Calculated properties

CoRhGa2 (Fm-3m) was studied in r2SCAN, where its Bader volume averaged over Co sites equals 11.8 Å^3, its Bader volume averaged over Rh sites equals 16.8 Å^3 and its Bader volume averaged over Ga sites equals 11.3 Å^3.
Within r2SCAN, MgZnO2 (Pmc21) is found to have a conduction-band effective mass of 0.31 m0.